DFT results

intermediate formed when TiF4 undergoes gas-phase ligand exchange with Ga(CH3)3 to yield Ti(CH3)F3 and Ga(CH3)2F, S = 0, new bonds formed and old bonds not yet broken | PW6B95-D3(BJ)//ωB97X-D3(BJ) (remark: not checked against measurements) | enthalpy at 298 K with respect to the infinitely separated reactants -1.5 kJ/mol
pre-reactive complex for gas-phase ligand exchange between SiH3Br and AlH3 to form SiH4 and AlH2Br, S = 0 | r²SCAN-D4//ωB97X-D3(BJ) (remark: not checked against measurements) | enthalpy at 298 K with respect to the infinitely separated reactants -35.4 kJ/mol